| crystal | symmetry | functional | result |
|---|---|---|---|
| orthorhombic Ag₄Zn₂Al | Cmmm | r2SCAN | absorption cross section per particle volume (C_abs/V) for a small sphere immersed in water, 400 to 700 nm 17 μm²/μm³; absorption cross section per particle volume (C_abs/V) for a small sphere immersed in water, 700 to 1350 nm 3.2 μm²/μm³ |
| GdPSeS3 | P21/m | r2SCAN+rVV10 | Pugh's ratio B/G 2.49; longitudinal speed of sound 3.13 km s⁻¹; transverse elastic wave velocity v_t 1.60 km s⁻¹; v_m 1.79 km s⁻¹; θ_D 185 K; κ_ph,min 0.42 W/(m K) |
| monoclinic NaLi₂NpO₄ | Cm | r2SCAN | magnitude of the Np spin magnetic moment with spin-orbit coupling 1.54 μ_B |
| monoclinic TbBiCl₆ | C2 | r2SCAN+rVV10 shifted to the HSE06 gap | RI (λ = 589 nm, ⊥ ab plane) 1.92; refractive index for 589 nm light polarised parallel to the a-axis 1.98; refractive index n_b at 589 nm 1.99 |
| orthorhombic Fr₂Ga₂As₂O₇ | Imm2 | r2SCAN | volume per atom 20.1 Å3/atom |
| orthorhombic LaIr₂Zn₅ | Immm | r2SCAN | interband imaginary permittivity ε″ at 3 eV 8.7; interband imaginary permittivity ε″ at 5 eV 6.4 |
| Li14Mn2Se9 | P-3 | r2SCAN | electron DOS effective mass 1.4 m0; electron effective density of states (Nc) at room temperature 4.1e+19 per cm³; energy difference from the first conduction band to the next with the same spin 0.06 eV; effective mass of holes 2.3 m0; hole DOS effective mass 4.2 m0; valence-band effective DOS at room temperature 2.1e+20 per cm³ |
| rhombohedral Li₄SmY₃S₈ | R3̄m | r2SCAN | m_e* in the ab plane 0.50 m0; electron m* (∥ c) 0.61 m0 |